First-principles data

PBEsol run on HfSc₅N₆ (space group C2/m), (010) surface plane, 9.5 Å thin film finished: density of states within about 0.2 eV of the Fermi energy = 0.208 states/eV per atom
LDA run on In2Al3As5 (space group Cm), neutral Al-on-As antisite (site 3 of 5), 30-atom cell (remark: doubtful: the moment doesn't fit the electron count, so bands are partly filled on this k-mesh) finished: net magnetic moment of the simulation cell (spin only) = 0.503 μB, maximum site-projected spin moment = 0.164 μB
r2SCAN run on LaNiAs2 (space group P4/nmm), (100) surface, 5.9 Å film finished: γ_surf = 1.02 J/m^2
LDA run on Co₂NbMg (space group Fm-3m), (110) surface plane, 8.4 Å thin film finished: E_vac − EF = 4.60 eV